{"formula": "Sc2Pt5Ge", "sg": "Pbam, no. 55", "xc": "r2SCAN meta-GGA", "lattice constant a [Å]": 5.654, "lattice constant b [Å]": 11.27, "lattice constant c [Å]": 4.011}
{"formula": "TaAlN2", "sg": "P3m1, no. 156", "xc": "HSE06 hybrid DFT", "computed band gap [eV]": 0.00}